Calculated properties

Compound & System & Method & Remark & Result \\
\hline
a-InGaZnO (In:Ga:Zn = 3:2:1) & O atom (bonded to 4 In; 3.95 Å from the defect) at an O vacancy holding one H (charge -1; as H on metal; the missing O was bonded to 2 In, 1 Ga and 1 Zn; nearest metals Ga at 2.1 Å, In at 2.1 Å, Zn at 2.5 Å, In at 2.5 Å and In at 3.6 Å) & r2SCAN & such values missed their lab check; a learned potential made the glass; metals trap two of the electrons, and in HSE06 such forms are almost never as stable as charge +1; includes a lasting rearrangement of the glass & ¹⁷O NMR quadrupolar coupling parameter C_Q -2.22 MHz; quadrupolar asymmetry parameter ηQ 0.71 \\
a-InGaZnO (In:Ga:Zn = 2:3:1) & O atom (bonded to 2 Ga and 1 Zn; 3.19 Å from the defect) at an O vacancy (charge +2; the missing O was bonded to 2 Ga and 1 Zn; nearest metals Ga at 1.7 Å, Ga at 2.3 Å, Zn at 2.5 Å, Ga at 3.4 Å and Zn at 3.7 Å) & r2SCAN & not checked against measurements; a learned potential made the glass; includes a lasting rearrangement of the glass; without the cell's charged background, about 0.2 eV higher per unit of positive charge; with the core hole its sign may differ & O 1s XPS binding energy shift (initial-state approximation) referenced to the mean of all O sites in the defect-free film 0.45 eV; initial-state ΔBE(O 1s) vs. the same atom without the defect -0.14 eV \\